Simulation summary

Q: What does DFT (PBEsol) give for Cr3OsS4 in P-1, no. 2?
A: The ΔHf is -0.50 eV atom⁻¹.

Task: estimate the DFT (PBEsol) result for S substituting for O (site 1 of 3) in YIrO5 in C2/c (1 in 20).
Answer: ΔE_sub 2.09 eV